DFT results

the Al(111)/w-Al$_{0.67}$Sc$_{0.33}$N(0001)/Al(111) capacitor in short circuit (8 cation planes thick, ordered alloy with zigzag chains of the rarer cation, fcc Al strained to fit the film, abrupt single-domain model, with 1/3 O added for each outermost cation at its top interface, polarized away from the top interface, planes counted from the interface that the polarization points away from) was studied in r2SCAN+rVV10 (remark: not checked against measurements; an electrode reconstructed), where its local density of states at the Fermi energy in cation plane 1 equals 0.0071 per eV per cation, its local density of states at the Fermi energy in cation plane 2 equals 0.0013 per eV per cation, its local density of states at the Fermi energy in cation plane 3 equals 0.00013 per eV per cation, its local density of states at the Fermi energy in cation plane 4 equals 4.9e-05 per eV per cation, its local density of states at the Fermi energy in cation plane 5 equals 9.8e-05 per eV per cation and its local density of states at the Fermi energy in cation plane 6 equals 0.00073 per eV per cation.

tetragonal (P4mm) PbTiO$_{3}$(001) sandwiched between SrO-terminated SrMoO$_{3}$(001) electrodes under short-circuit conditions (17 cation planes thick, ending in TiO2, cubic perovskite SrMoO3 strained to fit the film, abrupt single-domain model, planes counted from the interface that the polarization points away from) was studied in r2SCAN+rVV10 (remark: not checked against measurements), where its local density of states at the Fermi energy in cation plane 1 equals 0.0055 per eV per cation, its local density of states at the Fermi energy in cation plane 2 equals 0.00033 per eV per cation, its local density of states at the Fermi energy in cation plane 3 equals 0.00015 per eV per cation, its local density of states at the Fermi energy in cation plane 4 equals 1.5e-05 per eV per cation, its local density of states at the Fermi energy in cation plane 5 equals 2.6e-05 per eV per cation and its local density of states at the Fermi energy in cation plane 6 equals 4.5e-05 per eV per cation.

a shorted capacitor of tetragonal (P4mm) KNbO3 (001) between Ag(001) electrodes (17 cation planes thick, ending in NbO2, fcc Ag strained to fit the film, abrupt single-domain model, polarity named as it started, planes counted from the interface that the polarization points away from) was studied in r2SCAN+rVV10 (remark: not checked against measurements; the film lost most of its polarization as it relaxed), where its local density of states at the Fermi energy in cation plane 1 equals 0.55 per eV per cation, its local density of states at the Fermi energy in cation plane 2 equals 0.0068 per eV per cation, its local density of states at the Fermi energy in cation plane 3 equals 0.44 per eV per cation, its local density of states at the Fermi energy in cation plane 4 equals 0.0054 per eV per cation, its local density of states at the Fermi energy in cation plane 5 equals 0.41 per eV per cation and its local density of states at the Fermi energy in cation plane 6 equals 0.0061 per eV per cation.

Within r2SCAN+rVV10, a shorted capacitor of tetragonal (P4mm) BaTiO3 (001) between Rh(001) electrodes (17 cation planes thick, ending in BaO, fcc Rh strained to fit the film, abrupt single-domain model, planes counted from the interface that the polarization points away from) (remark: not checked against measurements) is found to have a local density of states at the Fermi energy in cation plane 1 of 0.036 per eV per cation, a local density of states at the Fermi energy in cation plane 2 of 0.024 per eV per cation, a local density of states at the Fermi energy in cation plane 3 of 0.00042 per eV per cation, a local density of states at the Fermi energy in cation plane 4 of 0.0013 per eV per cation, a local density of states at the Fermi energy in cation plane 5 of 1.4e-05 per eV per cation and a local density of states at the Fermi energy in cation plane 6 of 8.3e-05 per eV per cation.

(111)-oriented polar orthorhombic Hf$_{0.5}$Zr$_{0.5}$O$_{2}$ (space group Pca2_1) between short-circuited (0001)-oriented ruthenium electrodes (6 cation planes thick, ordered alloy, hcp Ru strained to fit the film, abrupt single-domain model, polarization counted from cubic fluorite, planes counted from the interface that the polarization points away from) was studied in r2SCAN+rVV10 (remark: not checked against measurements), where its local density of states at the Fermi energy in cation plane 1 equals 0.092 per eV per cation, its local density of states at the Fermi energy in cation plane 2 equals 0.0054 per eV per cation, its local density of states at the Fermi energy in cation plane 3 equals 0.00026 per eV per cation, its local density of states at the Fermi energy in cation plane 4 equals 0.00035 per eV per cation, its local density of states at the Fermi energy in cation plane 5 equals 0.0063 per eV per cation and its local density of states at the Fermi energy in cation plane 6 equals 0.12 per eV per cation.

Within r2SCAN+rVV10, a short-circuited CoAl/PbTiO$_{3}$/CoAl (001) heterostructure with Co-terminated CoAl and with PbTiO$_{3}$ in the tetragonal P4mm phase (17 cation planes with TiO$_{2}$ outermost, CoAl (structure type CsCl) strained to the film's in-plane cell, sharp-interface monodomain model, planes indexed across the film from the tail to the head of P) (remark: not checked against measurements) is found to have a local density of states at the Fermi energy in cation plane 1 of 0.12 per eV per cation, a local density of states at the Fermi energy in cation plane 2 of 0.016 per eV per cation, a local density of states at the Fermi energy in cation plane 3 of 0.0061 per eV per cation, a local density of states at the Fermi energy in cation plane 4 of 0.00045 per eV per cation, a local density of states at the Fermi energy in cation plane 5 of 0.00018 per eV per cation and a local density of states at the Fermi energy in cation plane 6 of 1.3e-05 per eV per cation.

a shorted capacitor of polar (Pca21) Hf0.5Zr0.5O2 (001) between Si-ended CoSi2(001) electrodes (12 cation planes thick, ordered alloy, fluorite-type CoSi2 strained to fit the film, abrupt single-domain model, polarization counted from cubic fluorite, planes counted from the interface that the polarization points away from) was studied in r2SCAN+rVV10 (remark: not checked against measurements; the electrode is strained by up to 5.1%), where its local density of states at the Fermi energy in cation plane 1 equals 0.051 per eV per cation, its local density of states at the Fermi energy in cation plane 2 equals 0.0059 per eV per cation, its local density of states at the Fermi energy in cation plane 3 equals 0.00021 per eV per cation, its local density of states at the Fermi energy in cation plane 4 equals 1.3e-05 per eV per cation, its local density of states at the Fermi energy in cation plane 5 equals 9e-07 per eV per cation and its local density of states at the Fermi energy in cation plane 6 equals 7e-08 per eV per cation.

(001)-oriented polar orthorhombic Hf$_{0.5}$Zr$_{0.5}$O$_{2}$ (space group Pca2_1) between short-circuited (110)-oriented aluminum electrodes (fcc aluminum strained onto a cation-ordered film of 8 cation planes, sharp-interface monodomain model, polarization relative to the cubic CaF₂-type structure, first plane at the tail of the polarization vector) was studied in r2SCAN+rVV10 (remark: not checked against measurements; the electrode is strained by up to 6.9%; an electrode reconstructed), where its local density of states at the Fermi energy in cation plane 1 equals 0.11 per eV per cation, its local density of states at the Fermi energy in cation plane 2 equals 0.0073 per eV per cation, its local density of states at the Fermi energy in cation plane 3 equals 0.00058 per eV per cation, its local density of states at the Fermi energy in cation plane 4 equals 6.1e-05 per eV per cation, its local density of states at the Fermi energy in cation plane 5 equals 0.00012 per eV per cation and its local density of states at the Fermi energy in cation plane 6 equals 0.0020 per eV per cation.

an MFM capacitor at 0 V (ferroelectric: tetragonal P4mm BaTiO$_{3}$ (001), both electrodes: Ir (001)) (16 cation planes thick, ending in TiO2 below and BaO above, fcc Ir strained to fit the film, abrupt single-domain model, polarized away from the top interface, planes counted from the interface that the polarization points away from) was studied in r2SCAN+rVV10 (remark: not checked against measurements), where its local density of states at the Fermi energy in cation plane 1 equals 0.057 per eV per cation, its local density of states at the Fermi energy in cation plane 2 equals 0.059 per eV per cation, its local density of states at the Fermi energy in cation plane 3 equals 0.00097 per eV per cation, its local density of states at the Fermi energy in cation plane 4 equals 0.054 per eV per cation, its local density of states at the Fermi energy in cation plane 5 equals 0.00088 per eV per cation and its local density of states at the Fermi energy in cation plane 6 equals 0.081 per eV per cation.

Within r2SCAN+rVV10, (111)-oriented polar orthorhombic HfO$_{2}$ (space group Pca2_1) between short-circuited (0001)-oriented ruthenium electrodes (6 cation planes thick, hcp Ru strained to fit the film, abrupt single-domain model, polarization counted from cubic fluorite, planes counted from the interface that the polarization points away from) (remark: not checked against measurements) is found to have a local density of states at the Fermi energy in cation plane 1 of 0.11 per eV per cation, a local density of states at the Fermi energy in cation plane 2 of 0.0053 per eV per cation, a local density of states at the Fermi energy in cation plane 3 of 0.00027 per eV per cation, a local density of states at the Fermi energy in cation plane 4 of 0.00033 per eV per cation, a local density of states at the Fermi energy in cation plane 5 of 0.0063 per eV per cation and a local density of states at the Fermi energy in cation plane 6 of 0.13 per eV per cation.

Within r2SCAN+rVV10, the Pt(111)/w-Zn$_{0.67}$Mg$_{0.33}$O(0001)/Pt(111) capacitor in short circuit (thickness 8 cation layers, zigzag-chain ordering of the minority cation, fcc-Pt strained to the film's in-plane lattice, single domain, abrupt interfaces, P pointing from the first layer to the last) (remark: not checked against measurements) is found to have a local density of states at the Fermi energy in cation plane 1 of 0.035 per eV per cation, a local density of states at the Fermi energy in cation plane 2 of 0.0020 per eV per cation, a local density of states at the Fermi energy in cation plane 3 of 0.00019 per eV per cation, a local density of states at the Fermi energy in cation plane 4 of 3.7e-05 per eV per cation, a local density of states at the Fermi energy in cation plane 5 of 9.1e-05 per eV per cation and a local density of states at the Fermi energy in cation plane 6 of 0.00073 per eV per cation.

Within r2SCAN+rVV10, a short-circuited TiB$_{2}$(0001)/GaN(0001)/TiB$_{2}$(0001) capacitor with a wurtzite film and B-terminated electrodes (single-domain ferroelectric 8 cation planes thick, misfit taken up by straining AlB$_{2}$-type TiB$_{2}$, abrupt interfaces, P directed from plane 1 toward the opposite interface) (remark: not checked against measurements; the electrode is strained by up to 5.2%) is found to have a local density of states at the Fermi energy in cation plane 1 of 0.0058 per eV per cation, a local density of states at the Fermi energy in cation plane 2 of 0.00049 per eV per cation, a local density of states at the Fermi energy in cation plane 3 of 9.2e-05 per eV per cation, a local density of states at the Fermi energy in cation plane 4 of 5.8e-05 per eV per cation, a local density of states at the Fermi energy in cation plane 5 of 0.00016 per eV per cation and a local density of states at the Fermi energy in cation plane 6 of 0.00080 per eV per cation.

Within r2SCAN+rVV10, a short-circuited CoSi$_{2}$(111)/Al$_{0.67}$Sc$_{0.33}$N(0001)/CoSi$_{2}$(111) capacitor with a wurtzite film and Si-terminated electrodes (8 cation planes thick, ordered alloy with zigzag chains of the rarer cation, fluorite-type CoSi2 strained to fit the film, abrupt single-domain model, planes counted from the interface that the polarization points away from) (remark: not checked against measurements; an electrode reconstructed) is found to have a local density of states at the Fermi energy in cation plane 1 of 0.012 per eV per cation, a local density of states at the Fermi energy in cation plane 2 of 0.0011 per eV per cation, a local density of states at the Fermi energy in cation plane 3 of 0.00015 per eV per cation, a local density of states at the Fermi energy in cation plane 4 of 3.7e-05 per eV per cation, a local density of states at the Fermi energy in cation plane 5 of 9.5e-05 per eV per cation and a local density of states at the Fermi energy in cation plane 6 of 0.00063 per eV per cation.

Within r2SCAN+rVV10, a shorted MFM stack of NiAl(110)/o-ZrO$_{2}$(001) (Pca21)/NiAl(110) (film thickness 8 cation planes, CsCl-type NiAl electrodes strained to the film, sharp interfaces, single domain, cubic fluorite reference for P, plane index increasing in the direction of P) (remark: not checked against measurements; the electrode is strained by up to 7.8%; an electrode reconstructed) is found to have a local density of states at the Fermi energy in cation plane 1 of 0.030 per eV per cation, a local density of states at the Fermi energy in cation plane 2 of 0.0014 per eV per cation, a local density of states at the Fermi energy in cation plane 3 of 0.00013 per eV per cation, a local density of states at the Fermi energy in cation plane 4 of 1.4e-05 per eV per cation, a local density of states at the Fermi energy in cation plane 5 of 6.7e-05 per eV per cation and a local density of states at the Fermi energy in cation plane 6 of 0.00089 per eV per cation.

Within r2SCAN+rVV10, a short-circuited TaC(111)/GaN(0001)/TaC(111) capacitor with a wurtzite film and Ta-terminated electrodes (8 cation planes thick, rock-salt TaC strained to fit the film, single domain, planes counted from the interface that the polarization points away from) (remark: not checked against measurements; an interface reacted) is found to have a local density of states at the Fermi energy in cation plane 1 of 0.061 per eV per cation, a local density of states at the Fermi energy in cation plane 2 of 0.0056 per eV per cation, a local density of states at the Fermi energy in cation plane 3 of 0.00094 per eV per cation, a local density of states at the Fermi energy in cation plane 4 of 0.00037 per eV per cation, a local density of states at the Fermi energy in cation plane 5 of 0.0014 per eV per cation and a local density of states at the Fermi energy in cation plane 6 of 0.0048 per eV per cation.

(001)-oriented polar orthorhombic Hf$_{0.5}$Zr$_{0.5}$O$_{2}$ (space group Pca2_1) between short-circuited (110)-oriented tungsten electrodes (8 cation planes thick, ordered alloy, bcc W strained to fit the film, abrupt single-domain model, polarization counted from cubic fluorite, with 1/2 O removed and 1/2 F added for each outermost cation at its top interface, polarized toward the top interface, planes counted from the interface that the polarization points away from) was studied in r2SCAN+rVV10 (remark: not checked against measurements), where its local density of states at the Fermi energy in cation plane 1 equals 0.090 per eV per cation, its local density of states at the Fermi energy in cation plane 2 equals 0.0050 per eV per cation, its local density of states at the Fermi energy in cation plane 3 equals 0.00027 per eV per cation, its local density of states at the Fermi energy in cation plane 4 equals 2.1e-05 per eV per cation, its local density of states at the Fermi energy in cation plane 5 equals 4.8e-05 per eV per cation and its local density of states at the Fermi energy in cation plane 6 equals 0.00060 per eV per cation.

a shorted capacitor of wurtzite Al0.67Sc0.33N (0001) between Rh(111) electrodes (8 cation planes thick, ordered alloy with zigzag chains of the rarer cation, fcc Rh strained to fit the film, abrupt single-domain model, planes counted from the interface that the polarization points away from) was studied in r2SCAN+rVV10 (remark: not checked against measurements), where its local density of states at the Fermi energy in cation plane 1 equals 0.030 per eV per cation, its local density of states at the Fermi energy in cation plane 2 equals 0.0042 per eV per cation, its local density of states at the Fermi energy in cation plane 3 equals 0.00047 per eV per cation, its local density of states at the Fermi energy in cation plane 4 equals 0.00011 per eV per cation, its local density of states at the Fermi energy in cation plane 5 equals 0.00029 per eV per cation and its local density of states at the Fermi energy in cation plane 6 equals 0.0012 per eV per cation.

a shorted FeCAP made of (111)-oriented Pca21 ZrO$_{2}$ and (0001)-oriented, molybdenum-terminated MoN electrodes (film thickness 6 cation planes, NiAs-type MoN electrodes strained to the film, sharp interfaces, single domain, cubic fluorite reference for P, plane index increasing in the direction of P) was studied in r2SCAN+rVV10 (remark: not checked against measurements; the film became distorted at an interface), where its local density of states at the Fermi energy in cation plane 1 equals 0.046 per eV per cation, its local density of states at the Fermi energy in cation plane 2 equals 0.0026 per eV per cation, its local density of states at the Fermi energy in cation plane 3 equals 0.00018 per eV per cation, its local density of states at the Fermi energy in cation plane 4 equals 0.00043 per eV per cation, its local density of states at the Fermi energy in cation plane 5 equals 0.0096 per eV per cation and its local density of states at the Fermi energy in cation plane 6 equals 0.16 per eV per cation.

Within r2SCAN+rVV10, a short-circuited Ru(0001)/wurtzite AlN(0001)/Ru(0001) capacitor (8 cation planes thick, hcp Ru strained to fit the film, abrupt single-domain model, planes counted from the interface that the polarization points away from) (remark: not checked against measurements) is found to have a local density of states at the Fermi energy in cation plane 1 of 0.0063 per eV per cation, a local density of states at the Fermi energy in cation plane 2 of 0.00060 per eV per cation, a local density of states at the Fermi energy in cation plane 3 of 6e-05 per eV per cation, a local density of states at the Fermi energy in cation plane 4 of 1.2e-05 per eV per cation, a local density of states at the Fermi energy in cation plane 5 of 2.5e-05 per eV per cation and a local density of states at the Fermi energy in cation plane 6 of 0.00036 per eV per cation.

a short-circuited RuAl/BaTiO$_{3}$/RuAl (001) heterostructure with Ru-terminated RuAl and with BaTiO$_{3}$ in the tetragonal P4mm phase (16 cation planes thick, ending in TiO2 below and BaO above, CsCl-type RuAl strained to fit the film, abrupt single-domain model, polarized toward the top interface, planes counted from the interface that the polarization points away from) was studied in r2SCAN+rVV10 (remark: not checked against measurements; the electrode is strained by up to 5.9%), where its local density of states at the Fermi energy in cation plane 1 equals 0.19 per eV per cation, its local density of states at the Fermi energy in cation plane 2 equals 0.012 per eV per cation, its local density of states at the Fermi energy in cation plane 3 equals 0.0093 per eV per cation, its local density of states at the Fermi energy in cation plane 4 equals 0.00019 per eV per cation, its local density of states at the Fermi energy in cation plane 5 equals 0.00086 per eV per cation and its local density of states at the Fermi energy in cation plane 6 equals 1.2e-05 per eV per cation.

Within r2SCAN+rVV10, a short-circuited metal-insulator-metal stack of Mo(110), tetragonal P42/nmc ZrO$_{2}$(100) and Mo(110) (8 cation planes thick, clamped to the polar phase's lattice, pseudocubic indices, fourfold axis in the plane along the polar phase's long axis, bcc Mo strained to fit the film, abrupt single-domain model, planes counted from an interface, mean of both sides) (remark: not checked against measurements) is found to have a local density of states at the Fermi energy in cation plane 1 of 0.175 per eV per cation, a local density of states at the Fermi energy in cation plane 2 of 0.0115 per eV per cation, a local density of states at the Fermi energy in cation plane 3 of 0.000745 per eV per cation and a local density of states at the Fermi energy in cation plane 4 of 7.5e-05 per eV per cation.

Within r2SCAN+rVV10, a shorted FeCAP made of (001)-oriented Pca21 Hf$_{0.5}$Zr$_{0.5}$O$_{2}$ and (111)-oriented, titanium-terminated TiN electrodes (8 cation planes thick, ordered alloy, rock-salt TiN strained to fit the film, abrupt single-domain model, polarization counted from cubic fluorite, polarized from bottom to top, with one O vacancy between cation planes 7 and 8 from the bottom, on a site that is threefold in the bulk, one per 79 Å², neutral cell, planes counted from the interface that the polarization points away from) (remark: not checked against measurements; the film became distorted at an interface) is found to have a local density of states at the Fermi energy in cation plane 1 of 0.23 per eV per cation, a local density of states at the Fermi energy in cation plane 2 of 0.013 per eV per cation, a local density of states at the Fermi energy in cation plane 3 of 0.0018 per eV per cation, a local density of states at the Fermi energy in cation plane 4 of 0.00043 per eV per cation, a local density of states at the Fermi energy in cation plane 5 of 0.0021 per eV per cation and a local density of states at the Fermi energy in cation plane 6 of 0.020 per eV per cation.

a shorted capacitor of tetragonal (P4mm) BaTiO3 (001) between Au(001) electrodes (16 cation planes thick, ending in TiO2 below and BaO above, fcc Au strained to fit the film, abrupt single-domain model, polarized toward the top interface, reached by spontaneous reversal from the opposite polarity, planes counted from the interface that the polarization points away from) was studied in r2SCAN+rVV10 (remark: not checked against measurements), where its local density of states at the Fermi energy in cation plane 1 equals 0.054 per eV per cation, its local density of states at the Fermi energy in cation plane 2 equals 0.0036 per eV per cation, its local density of states at the Fermi energy in cation plane 3 equals 0.0049 per eV per cation, its local density of states at the Fermi energy in cation plane 4 equals 6.2e-05 per eV per cation, its local density of states at the Fermi energy in cation plane 5 equals 0.00033 per eV per cation and its local density of states at the Fermi energy in cation plane 6 equals 2.2e-06 per eV per cation.

Within r2SCAN+rVV10, (001)-oriented polar orthorhombic HfO$_{2}$ (space group Pca2_1) between short-circuited (111)-oriented aluminum electrodes (8 cation planes thick, fcc Al strained to fit the film, abrupt single-domain model, polarization counted from cubic fluorite, planes counted from the interface that the polarization points away from) (remark: not checked against measurements; the electrode is strained by up to 7.3%) is found to have a local density of states at the Fermi energy in cation plane 1 of 0.073 per eV per cation, a local density of states at the Fermi energy in cation plane 2 of 0.0036 per eV per cation, a local density of states at the Fermi energy in cation plane 3 of 0.00023 per eV per cation, a local density of states at the Fermi energy in cation plane 4 of 2.3e-05 per eV per cation, a local density of states at the Fermi energy in cation plane 5 of 5.6e-05 per eV per cation and a local density of states at the Fermi energy in cation plane 6 of 0.00079 per eV per cation.

Within r2SCAN+rVV10, a metal–insulator–metal stack (P42/nmc HfO$_{2}$ (100) film, CoSi$_{2}$ (001) electrodes with Si termination, short-circuited) (8 cation planes thick, clamped to the polar phase's lattice, pseudocubic indices, fourfold axis in the plane along the polar phase's long axis, fluorite-type CoSi2 strained to fit the film, abrupt single-domain model, planes counted from an interface, mean of both sides) (remark: not checked against measurements; the electrode is strained by up to 5.6%; the film's middle turned polar) is found to have a local density of states at the Fermi energy in cation plane 1 of 0.11 per eV per cation, a local density of states at the Fermi energy in cation plane 2 of 0.0086 per eV per cation, a local density of states at the Fermi energy in cation plane 3 of 0.00024 per eV per cation and a local density of states at the Fermi energy in cation plane 4 of 2.8e-05 per eV per cation.

Within r2SCAN+rVV10, (001)-oriented polar orthorhombic ZrO$_{2}$ (space group Pca2_1) between short-circuited (111)-oriented aluminum electrodes (8 cation planes thick, fcc Al strained to fit the film, abrupt single-domain model, polarization counted from cubic fluorite, planes counted from the interface that the polarization points away from) (remark: not checked against measurements; the electrode is strained by up to 6.5%) is found to have a local density of states at the Fermi energy in cation plane 1 of 0.067 per eV per cation, a local density of states at the Fermi energy in cation plane 2 of 0.0032 per eV per cation, a local density of states at the Fermi energy in cation plane 3 of 0.00024 per eV per cation, a local density of states at the Fermi energy in cation plane 4 of 2.6e-05 per eV per cation, a local density of states at the Fermi energy in cation plane 5 of 5.4e-05 per eV per cation and a local density of states at the Fermi energy in cation plane 6 of 0.00074 per eV per cation.

a shorted capacitor of wurtzite AlN (0001) between Pt(111) electrodes (8 cation planes thick, fcc Pt strained to fit the film, abrupt single-domain model, planes counted from the interface that the polarization points away from) was studied in r2SCAN+rVV10 (remark: not checked against measurements; an electrode reconstructed), where its local density of states at the Fermi energy in cation plane 1 equals 0.0067 per eV per cation, its local density of states at the Fermi energy in cation plane 2 equals 0.0013 per eV per cation, its local density of states at the Fermi energy in cation plane 3 equals 0.00014 per eV per cation, its local density of states at the Fermi energy in cation plane 4 equals 3e-05 per eV per cation, its local density of states at the Fermi energy in cation plane 5 equals 8.9e-05 per eV per cation and its local density of states at the Fermi energy in cation plane 6 equals 0.00051 per eV per cation.

a shorted capacitor of polar (Pca21) Hf0.5Zr0.5O2 (001) between Mo(110) electrodes (8 cation planes thick, ordered alloy, bcc Mo strained to fit the film, abrupt single-domain model, polarization counted from cubic fluorite, with 1/2 O added for each outermost cation at its top interface, polarized toward the top interface, planes counted from the interface that the polarization points away from) was studied in r2SCAN+rVV10 (remark: not checked against measurements), where its local density of states at the Fermi energy in cation plane 1 equals 0.10 per eV per cation, its local density of states at the Fermi energy in cation plane 2 equals 0.0063 per eV per cation, its local density of states at the Fermi energy in cation plane 3 equals 0.00032 per eV per cation, its local density of states at the Fermi energy in cation plane 4 equals 2.6e-05 per eV per cation, its local density of states at the Fermi energy in cation plane 5 equals 3.8e-05 per eV per cation and its local density of states at the Fermi energy in cation plane 6 equals 0.00052 per eV per cation.

the Rh(111)/Pca2_1-Hf$_{0.5}$Zr$_{0.5}$O$_{2}$(111)/Rh(111) junction in short circuit (6 cation planes thick, ordered alloy, fcc Rh strained to fit the film, abrupt single-domain model, polarization counted from cubic fluorite, polarized from bottom to top, with one O vacancy in the outermost layer at the top interface, one per 45 Å², neutral cell, planes counted from the interface that the polarization points away from) was studied in r2SCAN+rVV10 (remark: not checked against measurements), where its local density of states at the Fermi energy in cation plane 1 equals 0.051 per eV per cation, its local density of states at the Fermi energy in cation plane 2 equals 0.0030 per eV per cation, its local density of states at the Fermi energy in cation plane 3 equals 0.00015 per eV per cation, its local density of states at the Fermi energy in cation plane 4 equals 0.00022 per eV per cation, its local density of states at the Fermi energy in cation plane 5 equals 0.0053 per eV per cation and its local density of states at the Fermi energy in cation plane 6 equals 0.092 per eV per cation.

a short-circuited TiN(111)/AlN(0001)/TiN(111) capacitor with a wurtzite film and Ti-terminated electrodes (d = 8 cation planes, B1-phase TiN strained to be commensurate with the film, one domain, abrupt junctions, P pointing toward higher plane numbers) was studied in r2SCAN+rVV10 (remark: not checked against measurements), where its local density of states at the Fermi energy in cation plane 1 equals 0.026 per eV per cation, its local density of states at the Fermi energy in cation plane 2 equals 0.0015 per eV per cation, its local density of states at the Fermi energy in cation plane 3 equals 0.00022 per eV per cation, its local density of states at the Fermi energy in cation plane 4 equals 2.3e-05 per eV per cation, its local density of states at the Fermi energy in cation plane 5 equals 2.6e-05 per eV per cation and its local density of states at the Fermi energy in cation plane 6 equals 0.00015 per eV per cation.

Within r2SCAN+rVV10, a shorted capacitor of polar (Pca21) Hf0.5Zr0.5O2 (001) between O-ended RuO2(100) electrodes (8 cation planes thick, ordered alloy, rutile RuO2 strained to fit the film, abrupt single-domain model, polarization counted from cubic fluorite, polarized from bottom to top, with one O vacancy in the outermost layer at the top interface, one per 79 Å², neutral cell, planes counted from the interface that the polarization points away from) (remark: not checked against measurements; the film became distorted at an interface) is found to have a local density of states at the Fermi energy in cation plane 1 of 0.056 per eV per cation, a local density of states at the Fermi energy in cation plane 2 of 0.0030 per eV per cation, a local density of states at the Fermi energy in cation plane 3 of 0.00040 per eV per cation, a local density of states at the Fermi energy in cation plane 4 of 3e-05 per eV per cation, a local density of states at the Fermi energy in cation plane 5 of 1.1e-05 per eV per cation and a local density of states at the Fermi energy in cation plane 6 of 0.00011 per eV per cation.

a shorted capacitor of wurtzite Al0.67Sc0.33N (0001) on Pt(111) and under Al(111) (8 cation planes thick, ordered alloy with zigzag chains of the rarer cation, fcc Pt and fcc Al strained to fit the film, abrupt single-domain model, polarized toward the top interface, planes counted from the interface that the polarization points away from) was studied in r2SCAN+rVV10 (remark: not checked against measurements), where its local density of states at the Fermi energy in cation plane 1 equals 0.023 per eV per cation, its local density of states at the Fermi energy in cation plane 2 equals 0.0040 per eV per cation, its local density of states at the Fermi energy in cation plane 3 equals 0.00044 per eV per cation, its local density of states at the Fermi energy in cation plane 4 equals 0.00010 per eV per cation, its local density of states at the Fermi energy in cation plane 5 equals 0.00011 per eV per cation and its local density of states at the Fermi energy in cation plane 6 equals 0.00057 per eV per cation.